crystal & system & method & remark & result \\
\hline
Cl on O's site in amorphous In-Ga oxide (In:Ga = 1:2) & Fermi level at the conduction band minimum, against ½Cl2 and ½O2 & DD-PBE0 & a learned potential made the glass; not checked against measurements & SD of E$_{form}$ over sites (charge state +1) 0.65 eV \\
amorphous indium zinc oxide (2:1 In:Zn) with one O replaced by Cl & E$_{F}$ at the conduction band edge, referenced to half the total energies of Cl$_{2}$ and O$_{2}$ & DD-PBE0 & a learned potential made the glass; not checked against measurements; some sites trap no further electrons & SD of E$_{form}$ over sites (charge state +1) 0.44 eV \\
O_i in a-In-Zn-O (In:Zn = 1:3) & E$_{F}$ = E$_{CBM}$, μ = ½E(O$_{2}$) & HSE06 (relaxed in HSE06) & a learned potential made the glass; not checked against measurements, and a related check on crystals missed & SD of E$_{form}$ over sites (charge state -2) 0.22 eV \\
H_i in a-In-Y-O (In:Y = 5:1) & E$_{F}$ = E$_{CBM}$, μ = ½E(H$_{2}$) & HSE06 hybrid DFT & a learned potential made the glass; not checked against measurements & SD of E$_{form}$ over sites (charge state +1) 0.26 eV; SD over sites of the formation energy E$_{f}$ in the -1 charge state (non-hydride configurations excluded at -1) 0.35 eV \\
H_i in a-In-Nb-O (In:Nb = 5:1) & E$_{F}$ = E$_{CBM}$, μ = ½E(H$_{2}$) & DD-PBE0 & a learned potential made the glass; not checked against measurements; single trapped electrons weren't searched, and may be lower in hybrids & SD of E$_{form}$ over sites (charge state +1) 0.22 eV; SD over sites of the formation energy E$_{f}$ in the -1 charge state (non-hydride configurations excluded at -1) 0.25 eV \\
V_O in amorphous In-Hf-Zn-O (In:Hf:Zn = 3:1:2 at. ratio) & E$_{F}$ = E$_{CBM}$, μ = ½E(O$_{2}$) & HSE06 (relaxed in HSE06) & a learned potential made the glass; not checked against measurements; some of its traps are shallow in r2SCAN, and may ionise in a larger cell; at some sites another trap is over 1 eV lower & SD of E$_{form}$ over sites (charge state 0) 0.73 eV \\
interstitial O in a non-crystalline In-Ga-Zn mixed oxide (In:Ga:Zn = 4:1:1 by moles of metal) & E$_{F}$ = E$_{CBM}$, μ = ½E(O$_{2}$) & HSE06 hybrid DFT & a learned potential made the glass; not checked against measurements, and a related check on crystals missed & SD of E$_{form}$ over sites (charge state 0) 0.24 eV; SD of E$_{form}$ over sites (charge state -2) 0.32 eV \\
H at an O vacancy site in amorphous Sn Zn oxide with Sn and Zn in the atomic ratio 1:2 & E$_{F}$ at the conduction band edge, referenced to half the total energies of O$_{2}$ and H$_{2}$ & HSE06 (relaxed in HSE06) & a learned potential made the glass; not checked against measurements & SD of E$_{form}$ over sites (charge state +1) 0.28 eV \\